Compound	System	Theory	Remark	Result
otherwise H-terminated Si(001)-(2×1)	reaction Ge2H5* + H* → GeH2* + GeH4(g) (elimination from an adsorbed fragment; the group's GeH3 leaves with the other site's H, and its Ge atom bonds to that site) at the two atoms of one dimer (Ge-Ge2H5 and Ge-H), 2.36 nm² supercell	r²SCAN+rVV10	not checked against measurements; other bonds change too	reverse energy barrier from the product state before desorption 0.97 eV
hydroxylated alpha-phase Al2O3(1-102) carrying 4.1 on-top OH and 4.1 bridging OH per nm²	etch step *Al + *OH + HF(g) + HF(g) → *Al-F + HF(g) + H2O(g) (HF turning OH into H2O, with a second HF as the proton's relay), 1.22 nm² surface cell	r²SCAN+rVV10	not checked against measurements; a higher saddle may lie on the way; a lower path may exist; the saddle covers only a later part of the step; the saddle covers only part of the step	backward activation energy Ea,b (adsorbed products as reference) 1.51 eV
Ge dangling bond back-bonded to three Ge atoms near the GeO2/Ge(001) interface	0.9 Å into the Ge from interface 1, total charge 0, reaction: Ge• + H2O → Ge-OH + H	LC-ωPBE	one path at one site in one model; the bonds that change differ from those named; the released atom ends up bonded, not free; an end point may not be fully relaxed; may include a change elsewhere in the stack; more than one step, with one saddle converged; the path dips below its end; not checked against measurements	reverse reaction barrier 0.64 eV
silanol-terminated SiO2(101) in the α-cristobalite structure, αOH = 4.9 OH/nm² (single silanols only)	reaction O-Co(C5H5)* + HCOOH → O-Co(O2CH)* + CpH (co-reactant's ligand exchange; following O-H* + CoCp2 → O-Co(C5H5)* + CpH; the grafted Co is bonded to one O and one OH of the surface), 1.63 nm² surface cell	rev-vdW-DF2//r²SCAN+rVV10	r2SCAN+rVV10 missed its lab check on barriers; a lower path may exist; a spin crossing wasn't calculated; the reference surface isn't in its lowest form	energy barrier of the reverse surface reaction, from adsorbed products 0.19 eV
m-ZrO2(-111) with a fluorinated surface holding 18.0 F atoms per nm²	etch step HF(g) → F (on 1 Zr) + H (on 1 O), with the surface's Zr-F and Zr-F formed, and O-Zr and Zr-F parted (HF splitting its H-F bond, starting over Zr and O), 1.33 nm² surface cell	r²SCAN+rVV10	not checked against measurements; a higher saddle may lie on the way; the saddle covers only a later part of the step; the saddle covers only part of the step; the surface is metastable, as it has a lower form	reverse barrier height 0.24 eV
hydroxylated bixbyite In2O3(111) surface with a bridging OH density of 3.4 nm⁻²	reaction OH* + EtSH → SEt* + H2O (surface group's replacement), 1.78 nm² surface cell	r²SCAN+rVV10	not checked against measurements; a barrierless path may exist; a higher saddle may lie on the way; the saddle covers only a later part of the step; the saddle covers only part of the step	energy barrier of the reverse surface reaction, from adsorbed products 0.45 eV
Ta(110) with a terrace Br coverage of 0.8 nm⁻²	etch step *Ta + *Br → TaBr(g) (the Ta is an adatom, and takes Br from the terrace), 1.23 nm² surface cell	RPBE//r²SCAN+rVV10	not checked against measurements; a higher saddle may lie on the way; its electronic state is in doubt; the product is barely a minimum	transition-state energy relative to the adsorbed products 0.01 eV
a regular Si-Ge bond near the interface of SiO2 on Ge(001)	0.2 Å into the amorphous SiO2 from interface 2, total charge 0, reaction: Si-Ge + HF → Si-F + H-Ge	RPBE	one path at one site in one model; an end point may not be fully relaxed; not checked against measurements	reverse reaction barrier 1.47 eV
SiO2 layer on Si0.75Ge0.25(001) strained to match silicon in-plane	Si dangling bond (backed by two Si and one Ge, a centre of the Pb family) near the interface, 0.9 Å into the Si0.75Ge0.25 from interface 1, total charge -1, reaction: Si-H → bare Si + H in a nearby bond	DFT (r2SCAN)	one path at one site in one model; the bonds that change differ from those named; the products have a lower arrangement; the same calculation in HSE06 missed its lab check	reverse reaction barrier 0.05 eV
a Ge dangling bond (backed by two Si and one Ge) near the interface of SiO2 on relaxed Si0.5Ge0.5(001)	0.5 Å into the Si0.5Ge0.5 from interface 2, total charge 0, reaction: Ge-H + NH3 → Ge-NH2 + H2	r²SCAN+rVV10	one path at one site in one model; an end point may not be fully relaxed; not checked against measurements	reverse reaction barrier 0.25 eV
otherwise H-terminated Si(001)-(2×1)	reaction Ge2H5* + H* → GeH2* + GeH4(g) (elimination from an adsorbed fragment; the group's GeH3 leaves with the other site's H, and its Ge atom bonds to that site) at the two atoms of one dimer (Si-Ge2H5 and Si-H), 2.36 nm² supercell	rev-vdW-DF2//r²SCAN+rVV10	not checked against measurements; a higher saddle may lie on the way; other bonds change too; the saddle covers only part of the step	reverse energy barrier from the product state before desorption 1.06 eV
GaF3(01-12) at its fivefold site	ligand transfer F* + BCl3 → Cl* + BFCl2, which hands Cl to a top Ga atom (originally bonded to 5 F; already with 2 Cl in place of as many F), 2.01 nm² cell	ωB97M-V//r²SCAN+rVV10	r2SCAN+rVV10 missed its lab check on barriers; a higher saddle may lie on the way; other bonds change too; the saddle covers only part of the step	transition-state energy relative to the adsorbed products 1.74 eV
H-passivated InN(0001), except at the reaction site	reaction CH3* + H* → CH4(g) (recombinative desorption) at two neighbouring top atoms (In-CH3 and In-H), θ_H = 0.75 ML, cell area 1.30 nm²	RPBE//r²SCAN+rVV10	r2SCAN+rVV10 missed its lab check on barriers; its electronic state is in doubt	energy barrier of the reverse surface reaction, from adsorbed products 1.72 eV
near-interface trivalent silicon (two Si back bonds, one O back bond), HfSiO4 on Si(001)	0.6 Å into the Si from interface 2, the lower (001) face of Si against HfSiO4, total charge 0, reaction: Si-H + HF → Si-F + H2	HISS	one path at one site in one model; an end point may not be fully relaxed; more than one step, with one saddle converged; HSE06 and r2SCAN have different tops; not checked against measurements	reverse reaction barrier 1.80 eV
O3≡Si• dangling bond near the SiO2/Si(001) interface	3.1 Å into the amorphous SiO2 from interface 1, total charge 0, reaction: Si-Cl + H2O → Si-OH + HCl	r²SCAN+rVV10	one path at one site in one model; the top is that of the reactants' approach, before the bond breaks; the products have a lower arrangement; not checked against measurements	reverse reaction barrier 0.91 eV
clean AlAs(110) surface	reaction GaCl3(g) → GaCl2* + Cl* (dissociative adsorption; GaCl2 goes to the As atom and Cl to the Al atom) at two bonded surface atoms (bare Al and bare As), 1.36 nm² supercell	RPBE//r²SCAN+rVV10	r2SCAN+rVV10 missed its lab check on barriers; other bonds change too; the saddle may be that of another motion	activation barrier for the reverse reaction 0.19 eV